DFT results

Compound, Symmetry, expt., Method, Formation energy [eV/atom]
La2MoO6, "I41/acd, tetragonal", -, r2SCAN, -3.2
CuAlPI, "R3m, rhombohedral", -, HSE06+D3, -0.4
Li5Ba6Cu5MgGe4Si2S24, P1, -, r2SCAN, -1.3
KB5C, "P4/nmm, tetragonal", -, r2SCAN, -0.2
NaCrTiO4, "Pmmn, orthorhombic", -, r2SCAN, -2.7
NiAs-type MgSe, -, "MgSe (phase not stated): formation enthalpy = -65.2 kcal/mol, or -1.41 eV/atom (298 K)", r2SCAN+rVV10, -1.5
HfTiCN, "R3m, rhombohedral", -, r2SCAN, -1.5
Sr23ZnZr4O32, "Cm, monoclinic", -, PBE0, -2.9